Calculated properties

reduced-density amorphous InGaZnO4 (ρ = 5.24 g cm⁻³), In atom (neighbours O at 2.08, 2.09, 2.21, 2.23, 2.29 and 2.56 Å; nearest metal Zn at 2.84 Å; 5.76 Å from the defect) at an O vacancy (charge +1; the missing O was bonded to 1 In, 1 Ga and 1 Zn; nearest metals In at 2.3 Å, Zn at 2.6 Å, Zn at 2.8 Å, Ga at 2.9 Å and In at 3.1 Å) / HSE06 on r2SCAN geometries (remark: a learned potential made the glass; it may ionize in a larger cell; this form is never the stable one in HSE06) / local s spin magnetization inside the PAW sphere: 0.003 electrons / p component of the local spin magnetization in the PAW sphere: 0.000 electrons / d-projected spin population within the atomic PAW sphere: 0.000 electrons